First-principles data

At the r2SCAN level, CdLiCsS2 [I-4m2, No. 119] shows a density of 4.05 g/cm³, an energy above competing phases of -35 meV/atom and a cohesive energy of 3.11 eV/atom.
According to r²SCAN+rVV10, mercury telluride [Pnma, No. 62] has a mass that the first step takes up as O2 of 9.7 %.